Computed values

| Crystal | Case | Functional | Remark | Result |
|---|---|---|---|---|
| hydrogen-covered silicon (001)-2×1 surface with its in-plane lattice parameter changed by +3.0% | reaction SiCl2(g) + H* → SiHCl2* (insertion in a surface bond) at a surface Si atom, surface supercell of 2.51 nm² | transition-state theory on ωB97M-V//r2SCAN+rVV10 | not checked against measurements | base-10 logarithm of the rate constant (s⁻¹) at 800 °C, with the adsorbed state as the initial state 8.2; base-10 logarithm of the rate constant (s⁻¹) at 1000 °C, with the adsorbed state as the initial state 8.8 |
| amorphous SiO2 surface bearing 4.1 OH groups per nm² | reaction O-H* + SiH2I2 → O-SiH2I* + HI (first ligand exchange), surface supercell of 1.45 nm² | transition-state theory on ωB97M-V//r2SCAN+rVV10 | r2SCAN+rVV10 missed its lab check on barriers; one patch of a glass that a learned potential made | base-10 logarithm of the rate constant (s⁻¹) at 300 °C, with the adsorbed state as the initial state 3.2; base-10 logarithm of the rate constant (s⁻¹) at 400 °C, with the adsorbed state as the initial state 4.4 |
| clean Si(001)-2×1 | reaction SnH4(g) → SnH3* + H* (dissociative adsorption) at the two atoms of one dimer (bare Ge and bare Ge), 2.36 nm² cell | transition-state theory on rev-vdW-DF2//r2SCAN+rVV10 | r2SCAN+rVV10 missed its lab check on barriers | base-10 logarithm of the rate constant (s⁻¹) at 800 °C, with the adsorbed state as the initial state 11.1; base-10 logarithm of the rate constant (s⁻¹) at 1000 °C, with the adsorbed state as the initial state 11.2 |